Crystal  Symmetry  Case  Theory  Remark  Result
zinc-blende ZnS  -  -2% biaxial strain in the (110) plane  MS-PBEl  -  E_strained − E_unstrained 7.193 meV atom⁻¹; direction-averaged in-plane stress σip (positive for tension) -2.699 GPa
trigonal Th2N2Se  P-3m1  +2% uniaxial strain along [1-100]  r²SCAN  -  E_strained − E_unstrained 3.776 meV atom⁻¹; uniaxial stress (tension positive) 2.991 GPa
α′-InAg3  Pm-3m  +0.5% uniaxial strain along [111]  LAK  doubtful: the k-mesh, or the interpolation on it, may be too coarse  E_strained − E_unstrained 0.005 meV atom⁻¹; uniaxial stress (tension positive) 0.132 GPa
monoclinic ZrSe3 (zirconium selenide)  P21/m  +2% uniaxial strain along [010]  GFN1-xTB (tight binding)  -  E_strained − E_unstrained 2.371 meV atom⁻¹; uniaxial stress (tension positive) 1.789 GPa
tetragonal ordered In0.5Al0.5P0.25As0.75  P-4m2  +2% biaxial strain in the (110) plane  PET-MAD-S 1.6+D3(BJ) (machine-learned potential)  -  E_strained − E_unstrained 5.532 meV atom⁻¹; direction-averaged in-plane stress σip (positive for tension) 1.763 GPa
Ca2La4CoNi3  Cm  +1% biaxial strain in the (001) plane  PET-OMat-S (machine-learned potential)  -  E_strained − E_unstrained 0.969 meV atom⁻¹; direction-averaged in-plane stress σip (positive for tension) 0.576 GPa
trigonal HgCd5Se4Te2  P3m1  +4.5% uniaxial strain along [11-20]  rev-vdW-DF2  -  E_strained − E_unstrained 5.801 meV atom⁻¹; uniaxial stress (tension positive) 1.307 GPa
tetragonal ordered Hg0.5Zn0.5SnSb2  I-4  +1.5% shear strain between [110] and [001]  PET-OMat-S (machine-learned potential)  -  E_strained − E_unstrained 0.529 meV atom⁻¹; shear stress component 0.344 GPa